First-principles data

crystal  symmetry  theory  result  expt.
C15 ScNi2  -  DFT (PBE)  density 6.52 g cm⁻³; decomposition energy ΔE_d (compound minus competing phases) -65 meV per atom; cohesive energy E_c 5.07 eV/atom; DOS(E_F) 0.70 per eV per atom  -
AsTeI  P21/m  r2SCAN+D4  density 5.47 g cm⁻³; decomposition energy ΔE_d (compound minus competing phases) -30 meV per atom  -
ScSeI  Pmmn  r2SCAN+rVV10  density 4.51 g cm⁻³; decomposition energy ΔE_d (compound minus competing phases) -3 meV per atom; cohesive energy E_c 4.53 eV/atom  -
Zr5AlPb3  P63/mcm  r2SCAN meta-GGA  density 9.15 g cm⁻³; decomposition energy ΔE_d (compound minus competing phases) -35 meV per atom; cohesive energy E_c 4.95 eV/atom; DOS(E_F) 0.63 per eV per atom  -
Ni3 Si4 Zn2  P-3m1  r2SCAN meta-GGA  density 5.76 g cm⁻³; decomposition energy ΔE_d (compound minus competing phases) 54 meV per atom; cohesive energy E_c 4.25 eV/atom; DOS(E_F) 0.30 per eV per atom  -
Na4InBr5  I4/mmm  r2SCAN+rVV10  density 3.57 g cm⁻³; decomposition energy ΔE_d (compound minus competing phases) 48 meV per atom; cohesive energy E_c 3.00 eV/atom  -
CsMg2SbH2  P-3m1  r2SCAN+rVV10  density 3.18 g cm⁻³; cohesive energy E_c 2.40 eV/atom  -
gamma-TiCu  -  DFT (PBEsol)  density 6.69 g cm⁻³; DOS(E_F) 0.61 per eV per atom  TiCu (amorphous): density 6.25 g/cm³